Computed values

With DFT-PBEsol, we obtain for Zr₁₀AlIn₆Sn (space group P-31m, no. 162) (in the unit cell of Zr₁₀AlPb₆Sn) a calculated band gap of 0.00 eV.

With rev-vdW-DF2, we obtain for In2GaSeS3 (space group P3m1) (+3% uniaxial strain along [11-20]) a calculated band gap of 0.00 eV.

With DFT-PBE, we obtain for Rb₂PtC₂ (space group P-3m1, no. 164) (in the unit cell of Cs₂PtC₂) a calculated band gap of 0.92 eV.

With HSE03, we obtain for ScGe₂SbTe₅ (space group P3m1, no. 156) (biaxial ε∥ = -1.5%, (0001) plane) a calculated band gap of 0.58 eV.

Calculations on B2 TaRu with AM05 yield a calculated band gap of 0.00 eV.

With HSEsol, we obtain for YBiIn₂O₆ (space group P-3m1, no. 164) a calculated band gap of 2.21 eV.

With rev-vdW-DF2, we obtain for B₃N₂P (space group P-6m2, no. 187) a calculated band gap of 0.00 eV.

Calculations on Ta₃Nb₃CN₂ (space group P3m1, no. 156) (biaxial ε∥ = -1.5%, (0001) plane) with DFT (LDA) yield a calculated band gap of 0.00 eV.

Calculations on InGaSeTe (space group P-6m2) with DFT-HSE06 yield a calculated band gap of 0.95 eV.

With optB88-vdW, we obtain for MnFePd₃Pt₃ (space group Amm2, no. 38) (in the unit cell of MnFePd₃Ni₃) a calculated band gap of 0.00 eV.

Calculations on S (space group P3221) with PBEsol+D3(BJ) yield a calculated band gap of 1.84 eV. In experiments on S (orthorhombic, Fddd), the band gap is 2.6 eV.

Calculations on zinc blende tin carbide with DFT-HSE06 yield a calculated band gap of 1.67 eV.

With DFT-PBE, we obtain for HfWO₅ (space group I4mm, no. 107) a calculated band gap of 1.61 eV.

Calculations on Hf₂CoNi₃Si₄ (space group C222, no. 21) with WC yield a calculated band gap of 0.00 eV.

With DFT-r2SCAN, we obtain for LiC (space group Immm, no. 71) a calculated band gap of 3.70 eV.

With DFT-r2SCAN, we obtain for BiSeCl (space group Pnma) (at 4.5 GPa) a calculated band gap of 1.28 eV.

Calculations on a 2D slab of Pt₂SSe₃ (strained +2.4% along both in-plane axes) with DFT-PBEsol yield a calculated band gap of 1.23 eV.

Calculations on Ge₃SiO₈ (space group Immm, no. 71) (uniaxial strain ε = -2.4% along [100]) with MS2 yield a calculated band gap of 2.54 eV.

With DFT-HSE06, we obtain for hafnium titanate (space group I-4m2, no. 119) a calculated band gap of 3.73 eV. In experiments on HfTiO4 (orthorhombic, Pbcn), the optical gap is 3.42 eV (film, annealed, indirect allowed transition, XPS Hf:Ti 0.38:0.62, optical absorption).

Calculations on Ge₃Si (space group P3m1, no. 156) (biaxial ε∥ = -1.5%, (0001) plane) with DFT-PBE (remark: doubtful: the gap is so narrow that the bands may be crossed or inverted) yield a calculated band gap of 0.04 eV.

Calculations on 2H-tungsten diselenide (space group P6₃/mmc, no. 194) (at 3 GPa) with GFN1-xTB (tight binding) yield a calculated band gap of 0.96 eV. In experiments on WSe2 (layer-type, P63/mmc) at ambient pressure, the band gap is 1.2 eV.

Calculations on ZrWO5 (space group Pm) (-4.5% biaxial strain in the (100) plane, other dimensions held) with HSE06@PBE yield a calculated band gap of 3.80 eV.

With DFT-PBEsol, we obtain for GaAlNAs (space group P3m1) (+3% uniaxial strain along [1-100]) a calculated band gap of 0.00 eV.

With DFT-HSE06, we obtain for InVC₂ (space group P6₃mc, no. 186) a calculated band gap of 1.10 eV.